Compound	Space group	Functional	Result
Hf₄CP	R3m	r2SCAN meta-GGA	formation energy from the elements -0.8 eV per atom
Pt₃B	P-31m	r2SCAN meta-GGA	density ρ 18.23 g/cc; energy of cohesion 5.97 eV per atom; electronic DOS g(EF) 0.343 per eV per atom